hexagonal Ag₃ClBr₂ in No. 187 / PBE (remark: doubtful) / direction-averaged hole mass mh (harmonic mean): 0.943 m0
hexagonal LiInO₂ in No. 194 / r2SCAN (remark: doubtful) / direction-averaged hole mass mh (harmonic mean): 1.831 m0
monoclinic Sb₄Se₃SI₄ in No. 6, under uniaxial strain of -2% in the [100] direction / PBE+D3(BJ) (remark: doubtful) / direction-averaged hole mass mh (harmonic mean): 1.260 m0
orthorhombic KAlHf₂O₆ in No. 38 / LDA (remark: doubtful) / direction-averaged hole mass mh (harmonic mean): 2.049 m0
trigonal AlGa₅As₆ in No. 157 / PBEsol / direction-averaged hole mass mh (harmonic mean): 0.113 m0
GaAl2P3 in P3m1 / PBEsol / direction-averaged hole mass mh (harmonic mean): 0.292 m0
rhombohedral Ge₃Si₃N₈ in No. 146 / r2SCAN (remark: doubtful) / direction-averaged hole mass mh (harmonic mean): 1.504 m0
Al4P3As in P-4m2, +1.5% biaxial strain in the (001) plane / mBJ / direction-averaged hole mass mh (harmonic mean): 0.421 m0
rhombohedral Zr₃Ge₃N₈ in No. 146, +2% biaxial strain in (0001), no Poisson relaxation / PBEsol (remark: doubtful) / direction-averaged hole mass mh (harmonic mean): 1.999 m0
rhombohedral BiAlO3 in R3c / r2SCAN (remark: doubtful) / direction-averaged hole mass mh (harmonic mean): 1.956 m0
HfZrGeSnO8 in I-4 / mBJ (remark: doubtful) / direction-averaged hole mass mh (harmonic mean): 3.528 m0
Mg2TiGeO6 in R3, at 5 GPa / PBE / direction-averaged hole mass mh (harmonic mean): 1.538 m0
triclinic CdSnSiGeO₇ in No. 1, under uniaxial strain of +2.4% in the [010] direction / PBEsol (remark: doubtful) / direction-averaged hole mass mh (harmonic mean): 2.592 m0
orthorhombic Sr₂HfZrO₆ in No. 38 / LDA (remark: doubtful) / direction-averaged hole mass mh (harmonic mean): 1.320 m0
cubic CsCaH₃ in No. 221, biaxial ε∥ = +1%, (111) plane / LDA / direction-averaged hole mass mh (harmonic mean): 0.700 m0 / E(ε) − E(0): 0.702 meV atom⁻¹ / average in-plane stress (σxx + σyy)/2 (tensile > 0): 0.615 GPa
alpha-SnSe in Pnma, +1.5% uniaxial strain along [100] / optB88-vdW (remark: doubtful) / direction-averaged hole mass mh (harmonic mean): 0.231 m0 [lab value: unstrained SnSe (orthorhombic, distorted NaCl, Pnma): hole mass = 0.15 m_e]